DFT results

## ZrMo3N4 in P2/m
MACE-MPA-0 (machine-learned potential) results
ΔE$_{f}$: -0.56 eV atom⁻¹

## Co$_{2}$NiAl$_{6}$ in P$\bar{3}$m1
LDA results
ΔE$_{f}$: -0.38 eV atom⁻¹

## γ-Ca$_{2}$SiO$_{4}$
PBEsol results
ΔE$_{f}$: -3.17 eV atom⁻¹
measured: formation enthalpy = -539 kcal/mol, or -3.339 eV/atom (γ, single crystal, 298 K)

## Ga4SeS3 in Pm
r2SCAN results
remark: doubtful: it includes the strain energy of another functional's geometry
ΔE$_{f}$: -0.69 eV atom⁻¹